| Crystal | Symmetry | Case | Theory | Density of electronic states g(E) within roughly 0.2 eV on either side of the Fermi level [states/eV per atom] | Spin polarization P close to the Fermi level [%] | Maximum spin magnetic moment on a single atom [Bohr magnetons] |
|---|---|---|---|---|---|---|
| Mn3FePd4 | No. 10 | ε_biax = +0.5% in the (001) plane | vdW-DF2 | 0.675 | -54.21 | 3.741 |